Calculated properties

N on O's site with added H near the interface of amorphous Al2O3 on amorphous InGa3Zn2O8 (2.5 Å into the amorphous InGa3Zn2O8 from interface 1) was studied in HISS (remark: one site in one model; shallow levels aren't counted; the passivant doesn't stay bonded at the defect; includes a wider rearrangement of the stack; a more oxidized form may be more stable), where its preferred charge state for a Fermi level at the valence band top of amorphous InGa<sub>3</sub>Zn<sub>2</sub>O<sub>8</sub> equals 6 e and its stable charge state at the CBM of amorphous InGa<sub>3</sub>Zn<sub>2</sub>O<sub>8</sub> equals 0.00 e.